* single Ge adatom on the Al(111) surface: transition-state theory on RPBE (remark: the same calculation in r2SCAN+rVV10 missed its lab check on barriers; the prefactor is assumed, and may be tenfold off; only a scale, as the barrier is under 3 kT) rate per path of hopping in the easiest direction (25 °C) 8.9e+11 s⁻¹, rate per path of hopping in the easiest direction (100 °C) 1.6e+12 s⁻¹, rate per path of hopping in the easiest direction (250 °C) 3.6e+12 s⁻¹, rate per path of hopping in the easiest direction (400 °C) 5.9e+12 s⁻¹
* alpha-Al₂O₃ (space group R3̄c), Mg–Zr complex (Mg_{Al}–Zr_{Al}), charge -1, spin 1/2, about C1 symmetry, nucleus: Al with 6 O at 1.78 to 2.00 Å, 3.62 Å from the atom with the most spin: DD-PBE0 on HSE06 geometries (remark: the isotropic part lacks core polarization) isotropic ²⁷Al hyperfine coupling a 23.3 MHz, axial ²⁷Al hyperfine coupling b (A∥ = a + 2b) 1.16 MHz
* amorphous SiO2 on amorphous InGaZnO4 (model 2), O atom (bonded to 1 Si at 1.60 Å and 1 In at 2.15 Å with an angle of 130°; 4.0 Å from the defect's centre; 0.5 Å into the amorphous SiO2 from the interface) at an O vacancy with 2 N in place of 2 O beside it (charge 0; 1.3 Å into the amorphous InGaZnO4 from the interface) in a stack: HSE06 ΔSCF (remark: atoms' shifts narrowly missed their lab check; one small model of the interface; includes a wider rearrangement of the stack; atoms move off their sites; includes this model's interface dipole) core-level O 1s binding-energy shift (relative to the mean line inside the amorphous InGaZnO4 without the defect) 0.77 eV
* calcium-doped ZrO₂ in the polar Pca2_1 phase, Ca on 6.25% of cation sites with compensating V_O on 3.12% of O sites, (001) film, +2% biaxial strain, one Zr₃₀Ca₂O₆₂ SQS, lowest-barrier unconstrained switching path found, 32 f.u.: r2SCAN (remark: not checked against measurements; the polar phase is strongly distorted; its saddle is one of uniform reversal) switching barrier 16.7 meV per formula unit